First-principles data

Pb7In3O2 in Cmmm was studied in MACE-MPA-0 (machine-learned potential) (remark: without LO-TO splitting), where its highest zone-center phonon equals 313 cm⁻¹.
Within MACE-MPA-0 (machine-learned potential), orthorhombic Ru₂CoY₂ in No. 71 (remark: without LO-TO splitting) is found to have a highest zone-center phonon of 205 cm⁻¹.
Within r²SCAN+D3(BJ), triclinic C₁₀H₅FN₂ in No. 2 (P = 1.5 GPa) (remark: without LO-TO splitting) is found to have a highest zone-center phonon of 3238 cm⁻¹.
Within r²SCAN+D3(BJ), monoclinic C₂₈H₂₂O₂S₄ in No. 14 (P = 1.5 GPa) (remark: without LO-TO splitting) is found to have a highest zone-center phonon of 3254 cm⁻¹.